Calculated properties

gas-phase dissociative electron attachment e⁻ + InCl3(NHMe2) → InCl3⁻ + HNMe2 | CCSD(T)//ωB97X-D3(BJ) (remark: not checked against measurements) | Eth (thermochemical, 0 K): -0.84 eV
the gas-phase oxidative addition Ru(CH2CHCH2)2 + H2O → RuH(CH2CHCH2)2(OH) | CCSD(T)//ωB97X-D3(BJ) (remark: the same calculation in ωB97M-V missed its lab check on transition metals' reaction enthalpies) | enthalpy of reaction at 298 K: -47.1 kJ/mol
amorphous In-Zn oxide (In:Zn = 2:1), O atom (neighbours Zn at 1.96 Å (which has 4 O), In at 2.18 Å (5 O), In at 2.19 Å (6 O), In at 2.20 Å (5 O); 2.42 Å from the defect) at an O vacancy (charge +2; the missing O was bonded to 2 In and 2 Zn; nearest metals Zn at 2.1 Å, In at 2.4 Å, Zn at 2.5 Å, In at 2.7 Å and In at 3.2 Å), 1 eV broadening, energy scale calibrated to ZnO's measured peak | LAK with a full core hole on r2SCAN geometries (remark: such values missed their lab check; a learned potential made the glass) | O K-edge XANES onset energy at σ = 0.25 Mb: 531.47 eV | centre of gravity of the oxygen K-edge X-ray absorption spectrum over 528–548 eV: 538.47 eV | position of the 1st of 4 absorption peaks at the O K edge: 534.1 eV | O K-edge photoabsorption peak location (no. 2 of 4): 535.9 eV | O K-edge XANES peak position (peak 3 of 4): 538.3 eV | O K-edge NEXAFS peak position (4th of 4): 543.6 eV
F/Si(100) at a coverage of 13.5 atoms/nm² (starting from the clean p(2×2) buckled-dimer surface), one impact of a neutral 25 eV Kr atom, θi = 0°, b = 0.72 Å from F at +1.0 Å and 1.81 Å from Si at −0.2 Å relative to the top, T_slab = 0 K | r2SCAN+rVV10 on r2SCAN geometries (remark: not checked against measurements; a longer run might end differently; one trajectory, not a mean) | net energy change of the relaxed slab plus any departed species at rest, relative to the pristine slab and the free projectile: 1.75 eV
Ga2O3 in the amorphous state, Ga atom (bonded to 5 O; 3.33 Å from the defect) at an O vacancy (charge 0; the missing O was bonded to 3 Ga; nearest metals Ga at 1.4 Å, Ga at 1.7 Å, Ga at 2.5 Å, Ga at 3.3 Å and Ga at 3.4 Å) | HSE06 on r2SCAN geometries (remark: such values missed their lab check; a learned potential made the glass) | ⁷¹Ga QCC (C_Q): 18.9 MHz
gas-phase reaction MoOF4 + Si(OCH3)(OSiH3)3 → Mo(OSi(OSiH3)3)(CH3O)F4, second reactant: a molecular model of a methoxy group; surface modeled: silica | PW6B95-D3(BJ)//ωB97X-D3(BJ) (ωB97X-V for some structures) (remark: not checked against measurements) | enthalpy of reaction at 298 K: -36.2 kJ/mol
surface step Al(CH3)2* + ZrF4* → Al(CH3)2F* + ZrF3* at the Al-terminated (110) facet of D0_23-type ZrAl3 | r2SCAN+rVV10//rev-vdW-DF2 (remark: this method puts whole depositions too far uphill) | reaction energy E_rxn, non-interacting separate adsorbates: 0.43 eV
product complex of the gas-phase ligand exchange Ti(N(CH3)2)2Cl2 + Al(CH3)3 → Ti(N(CH3)2)(CH3)Cl2 + Al(N(CH3)2)(CH3)2, 2S+1 = 1 | PBE0-D3(BJ)//ωB97X-D3(BJ) (remark: not checked against measurements) | relative enthalpy ΔH at 298 K (isolated reactants taken as zero): -98.5 kJ/mol